First-principles data

Compound; Symmetry; System; Theory; Remark; Result; experimental value
Nb2Hf2S7Te; Pm; -; r2SCAN+D3(BJ); -; "density of states within about 0.4 eV of the Fermi level 0.567 states/eV per atom; shear modulus (Hill average) 20.70 GPa; Young's modulus (Hill average) 53.50 GPa; Poisson's ratio (Hill average) 0.292"; -
Zr5Ge3; P63/mcm; at 3 GPa; mBEEF; -; density of states within about 0.4 eV of the Fermi level 0.480 states/eV per atom; -
Ta3Nb2CrC6; P3m1; -4.5% uniaxial strain along [1-100], other dimensions held; MS-PBEl; -; "density of states within about 0.4 eV of the Fermi level 0.314 states/eV per atom; spin polarisation near the Fermi level 4.79 %; largest spin moment on one atom 2.094 μB"; -
MnFePtCo; Imm2; -3.6% uniaxial strain along [100]; HSE12s; doubtful: it relaxed to a cell whose proportions differ from the given one's by over 8%; "density of states within about 0.4 eV of the Fermi level 0.322 states/eV per atom; largest spin moment on one atom 4.450 μB; energy relative to the unstrained cell 10.68 meV/atom; uniaxial stress, positive in tension -4.543 GPa"; -
SnPbSi4CGe5; R3; +2.4% biaxial strain in the (0001) plane; DFT (LDA); -; density of states within about 0.4 eV of the Fermi level 0.170 states/eV per atom; -
Y5HfN6; C2/m; at 5 GPa; DFT-r2SCAN; -; density of states within about 0.4 eV of the Fermi level 0.118 states/eV per atom; -
MnPd4CuGa2; P4/mmm; at 6 GPa; v2-sregTM; -; "density of states within about 0.4 eV of the Fermi level 0.387 states/eV per atom; largest spin moment on one atom 3.753 μB"; -
HgSnBi2; P42/mmc; -; r2SCAN+SOC; -; density of states within about 0.4 eV of the Fermi level 0.536 states/eV per atom; -
Ag2CuAsSe4; Fmm2; -; DFT-r2SCAN; -; density of states within about 0.4 eV of the Fermi level 0.385 states/eV per atom; -
CsMnVF6; P-31m; -; BEEF-vdW; -; "density of states within about 0.4 eV of the Fermi level 0.487 states/eV per atom; spin polarisation near the Fermi level 100 %; largest spin moment on one atom 4.267 μB"; -
IrCoCu2Al6; P-3m1; P-3m1 order with 0% unlike pairs; r2SCAN-L; -; density of states within about 0.4 eV of the Fermi level 0.285 states/eV per atom; -
InCo5S8; C2/m; -; vdW-DF2; -; density of states within about 0.4 eV of the Fermi level 0.462 states/eV per atom; -
PdMn; P4/mmm; -; PBEsol+SOC; -; "density of states within about 0.4 eV of the Fermi level 0.550 states/eV per atom; largest spin moment on one atom 3.635 μB; largest orbital moment on one atom, in size 0.011 μB"; PdMn (CuAuI type, P4/mmm): ordered moment = 4.4 μB (for Mn, 298 K, neutron diffraction)
TaAlW2Mo2; I4/mmm; -; DFT-HSE06; -; density of states within about 0.4 eV of the Fermi level 0.699 states/eV per atom; -
Au7AgCuSn3; Imm2; -; HISS; -; density of states within about 0.4 eV of the Fermi level 0.261 states/eV per atom; -
Sc4CSeS2; Imma; Imma order with 46% unlike pairs; DFT-HSE06; -; density of states within about 0.4 eV of the Fermi level 0.257 states/eV per atom; -
ScFeAl2; Cmcm; spins alternating (100) planes; optPBE-vdW; -; "density of states within about 0.4 eV of the Fermi level 0.950 states/eV per atom; largest spin moment on one atom 0.000 μB"; -
YMnFeSi2; F222; -; SOGGA; -; "density of states within about 0.4 eV of the Fermi level 0.744 states/eV per atom; spin polarisation near the Fermi level -36.08 %; largest spin moment on one atom 1.944 μB"; -
AlIn; Amm2; -; DFT-r2SCAN; -; density of states within about 0.4 eV of the Fermi level 0.443 states/eV per atom; -
ScPdSb2; P4/nmm; -; DFT-PBEsol; -; "density of states within about 0.4 eV of the Fermi level 0.586 states/eV per atom; highest zone-centre vibration of the computed cell 183.6 cm⁻¹"; -
Ba3Sr2CaPd3Ag3; C2; -2% biaxial strain in the (100) plane; DFT-HSE06; -; "density of states within about 0.4 eV of the Fermi level 0.433 states/eV per atom; energy relative to the unstrained cell 4.804 meV/atom; mean in-plane stress, positive in tension -1.261 GPa"; -
NbMo3Se7Te; P3m1; -1% biaxial strain in the (0001) plane; r2SCAN+D3(BJ); -; "density of states within about 0.4 eV of the Fermi level 0.274 states/eV per atom; energy relative to the unstrained cell 3.088 meV/atom; mean in-plane stress, positive in tension -2.179 GPa"; -
Sb3Te4; P63/m; -; DFT-HSE06; -; density of states within about 0.4 eV of the Fermi level 0.469 states/eV per atom; -
TaRuSi; Pnma; -; DFT-r2SCAN; -; density of states within about 0.4 eV of the Fermi level 0.563 states/eV per atom; -
TaW3SSe7; P3m1; -; HSE06+D3(BJ); -; density of states within about 0.4 eV of the Fermi level 0.143 states/eV per atom; -
ZrNbCu2Sn4; Cm; -; r2SCAN+rVV10; -; density of states within about 0.4 eV of the Fermi level 0.308 states/eV per atom; -
Sc3PtGaAl2SnGe; Ima2; -; DFT-HSE06; -; density of states within about 0.4 eV of the Fermi level 0.342 states/eV per atom; -
Ba3Sr3SnPb2Ge3; C2; -; DFT-r2SCAN; -; "density of states within about 0.4 eV of the Fermi level 0.369 states/eV per atom; shear modulus (Hill average) 21.42 GPa; Young's modulus (Hill average) 52.79 GPa; Poisson's ratio (Hill average) 0.233; longitudinal speed of sound in a polycrystal 3.300 km/s; transverse speed of sound in a polycrystal 1.948 km/s"; -
WCr2PtC; P4/mmm; +0.5% biaxial strain in the (001) plane; rMGGAC; -; "density of states within about 0.4 eV of the Fermi level 0.614 states/eV per atom; largest spin moment on one atom 2.342 μB"; -
Ga2Sn4BiAs; C2; -; SG4; -; density of states within about 0.4 eV of the Fermi level 0.152 states/eV per atom; -
As2WTe3; P-3m1; -; rev-vdW-DF2; -; density of states within about 0.4 eV of the Fermi level 0.534 states/eV per atom; -
TaNb3Ni8Cu4; Fmm2; at 5 GPa; DFT-r2SCAN; -; density of states within about 0.4 eV of the Fermi level 0.568 states/eV per atom; -